Simulation summary

Crystal & Symmetry & Case & Theory & Remark & γ$_{surf}$ [J/m^2] \\
\hline
NbVSi & Pnma & (001)-oriented surface, t$_{film}$ = 15.7 Å & hybrid DFT (HSE06) & doubtful: it includes the strain energy of another functional's geometry & 3.1 \\
SrMgPdSi2 & I-4m2 & (100) surface, 6.3 Å film & DFT (LDA) & doubtful: it includes the strain energy of another functional's geometry & 1.3 \\
Ca$_2$AgAuAs$_2$ & P-6m2 & (11-20)-oriented surface, t$_{film}$ = 4.4 Å & DFT (r2SCAN) & - & 0.9 \\
MgHgI$_2$ & R-3m & (11-20)-oriented surface, t$_{film}$ = 6.1 Å & DFT (LDA) & doubtful: it includes the strain energy of another functional's geometry & 0.2 \\
Y$_4$CN & Imma & (110)-oriented surface, t$_{film}$ = 10.0 Å & MACE-MPA-0 (machine-learned potential) & - & 0.9 \\
LiRhS$_2$ & P-3m1 & (10-10)-oriented surface, t$_{film}$ = 6.2 Å & SCAN & doubtful: it includes the strain energy of another functional's geometry & 1.0 \\
HfZrSi2 & P4/mmm & (110) surface, 10.6 Å film & DFT (r2SCAN) & - & 1.1 \\
ThNiPb & F-43m & (110)-oriented surface, t$_{film}$ = 13.9 Å & SevenNet-l3i5 (machine-learned potential) & - & 1.0 \\
Ba$_2$Ca$_2$SbBiS & I4mm & (100)-oriented surface, t$_{film}$ = 7.8 Å & r2SCAN+SOC & - & 0.7 \\
Zr$_2$Ni$_2$In & Cmmm & (110)-oriented surface, t$_{film}$ = 3.8 Å & hybrid DFT (HSE06) & doubtful: it includes the strain energy of another functional's geometry & 1.9 \\
TaRu$_3$ & R-3m & (0001)-oriented surface, t$_{film}$ = 15.4 Å & PET-OMAD-S (machine-learned potential) & - & 2.5 \\
BaNiGe$_2$ & R-3m & (11-20)-oriented surface, t$_{film}$ = 8.1 Å & DFT (LDA) & doubtful: it includes the strain energy of another functional's geometry & 0.9 \\
V7Rh & I4/mmm & (100) surface, 6.3 Å film & hybrid DFT (HSE06) & doubtful: it includes the strain energy of another functional's geometry & 3.0 \\
LiMoOsAl & F-43m & (110)-oriented surface, t$_{film}$ = 10.6 Å & DFT (r2SCAN) & - & 2.5 \\
CrIrGa2 & Fm-3m & (110) surface, 6.4 Å film & hybrid DFT (HSE06) & doubtful: it includes the strain energy of another functional's geometry & 1.2 \\
IrSi & P2$_1$/c & (010)-oriented surface, t$_{film}$ = 15.9 Å & DFT (PBEsol) & - & 2.3 \\
HfTiAsP & P-3m1 & (11-20)-oriented surface, t$_{film}$ = 9.0 Å & PET-MAD-S 1.6 (machine-learned potential) & - & 1.8 \\
Ir2InGa & P4/mmm & (110) surface, 6.3 Å film & DFT (r2SCAN) & - & 1.7 \\
ScPd4Ga2Al & R-3m & (10-10) surface, 5.1 Å film & PET-OMat-S (machine-learned potential) & - & 1.1 \\
Zr$_4$NbN$_4$ & I4/m & (100)-oriented surface, t$_{film}$ = 10.6 Å & PET-MAD-S 1.6 (machine-learned potential) & - & 2.3 \\
Zr4PtZn & C2/m & (100) surface, 5.4 Å film & DFT (PBEsol) & - & 2.2 \\
AlB$_2$ & P6/mmm & (11-20)-oriented surface, t$_{film}$ = 6.0 Å & vdW-DF3-opt2 & - & 2.3 \\
MgGeN$_2$ & I-42d & (110)-oriented surface, t$_{film}$ = 8.3 Å & rMS-RPBEl & doubtful: it includes the strain energy of another functional's geometry & 1.7 \\
GePbC & P-3m1 & (11-20) surface, 7.7 Å film & DFT (LDA) & doubtful: it includes the strain energy of another functional's geometry & 1.0 \\
Mg4SnSb & P4/mmm & (101) surface, 7.8 Å film & PET-OMat-S (machine-learned potential) & - & 0.4 \\
Sc$_4$Pd$_2$AuGa & R-3m & (10-10)-oriented surface, t$_{film}$ = 5.4 Å & hybrid DFT (HSE06) & doubtful: it includes the strain energy of another functional's geometry & 1.4 \\
FeRh2Sn & I4/mmm & (100) surface, 8.2 Å film & hybrid DFT (HSE06) & doubtful: it includes the strain energy of another functional's geometry & 1.8 \\
NiMoO$_4$ & Cmcm & (110)-oriented surface, t$_{film}$ = 4.7 Å & PET-OMat-S (machine-learned potential) & - & 0.6 \\
V2Mo & I4/mmm & (110) surface, 10.6 Å film & DFT (r2SCAN) & - & 2.7 \\
RhAg$_8$ & I4/mmm & (100)-oriented surface, t$_{film}$ = 8.5 Å & MACE-MPA-0 (machine-learned potential) & - & 0.9 \\
Sc$_4$AsTe$_4$ & C2/m & (010)-oriented surface, t$_{film}$ = 6.0 Å & DFT (PBEsol) & - & 0.9 \\
Ni$_2$AuCu & P4mm & (110)-oriented surface, t$_{film}$ = 7.7 Å & DFT (r2SCAN) & doubtful: it includes the strain energy of another functional's geometry & 1.6 \\